Computed values

| formula | symmetry | system | functional | remark | electron band mass [m_e] | measured |
|---|---|---|---|---|---|---|
| ordered Ga0.5Al0.5N | #8 | biaxially strained by -1.2% in the (100) plane | GLLB-SC | - | 0.26 | - |
| Ga4AlP5 | R3m | - | r2SCAN+rVV10 | - | 0.35 | - |
| ordered Ga0.5Al0.5P | #115 | biaxially strained by -1% in the (001) plane | TASK | - | 0.49 | - |
| ordered MoSe0.25Te1.75 | #156 | - | rev-vdW-DF2 | doubtful | 0.56 | - |
| Sr2ZrSnO6 | #87 | - | vdW-DF-cx | - | 0.49 | - |
| Cd2Zn6S7Se | Cm | +0.75% biaxial strain in the (010) plane | GGA-PBEsol | - | 0.14 | - |
| PbZn4S5 | #160 | - | GGA-PBE | - | 0.97 | - |
| Pb2ZrTiO6 | I4mm | - | GGA-PBEsol | doubtful | 0.82 | - |
| ordered AlSb0.75As0.25 | #215 | - | GGA-PBEsol | - | 0.16 | - |
| GaAl2P3 | #119 | biaxially strained by -1% in the (100) plane | GGA-PBEsol | - | 0.33 | - |
| CsYOS | Pmm2 | - | PW91 | - | 0.45 | - |
| GaP (gallium phosphide) | #166 | biaxially strained by +1% in the (11-20) plane | WC | doubtful | 0.25 | unstrained GaP (F-43m): electron mass 0.254 m_e |
| Hg3Al2S6 | R3 | - | r²SCAN | - | 0.22 | - |
| cubic AlLaO3 | - | +1% [110] uniaxial strain | r²SCAN | - | 0.55 | - |
| Si2GeO6 | C222 | +2% biaxial strain in the (001) plane, other dimensions held | LDA | - | 0.53 | - |
| ordered In0.8Al0.2P | #160 | biaxially strained by +2.4% in the (10-10) plane | GGA-PBE | - | 0.05 | - |
| open-framework silicon (Si24) | #63 | - | GFN1-xTB (tight binding) | - | 0.41 | Si (phase not stated): electron mass 0.19 m_e (light electrons (smaller of two masses)) |
| Ga6AlSb7 | #44 | - | LDA | - | 0.02 | - |
| Sn3GeSi2N8 | #6 | biaxially strained by +0.75% in the (100) plane | GGA-PBEsol | - | 0.24 | - |
| parascandolaite (potassium magnesium fluoride) | - | - | WC | - | 0.51 | - |
| Mg5Zn2O7 | #166 | -2.25% [11-20] uniaxial strain | optB88-vdW | - | 0.34 | - |
| GeSi5C6 | P3m1 | +3% uniaxial strain along [11-20], other dimensions held | GGA-PBEsol | - | 0.40 | - |
| monoclinic sodium carbonate | - | biaxially strained by -1.5% in the (001) plane | GGA-PBE | - | 0.62 | - |
| Mg3SiGe2N6 | #159 | - | GGA-PBEsol | - | 0.19 | - |
| SiGe2N4 | #11 | applied [001]–[010] shear of +4.5% | GGA-PBEsol | - | 0.32 | - |
| In2GaAlO6 | #8 | biaxially strained by +4.5% in the (001) plane | GGA-PBEsol | - | 0.20 | - |
| GeSi11 | #146 | - | optB88-vdW | - | 0.28 | - |
| CuCrO2 (cuprous chromite) | #12 | biaxially strained by +0.5% in the (001) plane | GGA-PBEsol | - | 0.89 | - |
| GaAl3P2As2 | #6 | under uniaxial strain of +2.4% in the [001] direction, other dimensions fixed | LDA | doubtful | 0.14 | - |
| ordered Mg0.8Zn0.2O | #87 | - | r²SCAN | - | 0.35 | - |
| 4H-SiC | P63mc | - | LDA | - | 0.36 | electron mass 0.36 m_e (4H, conductivity) |
| GaAlS3 | Cm | - | GGA-PBEsol | - | 0.55 | - |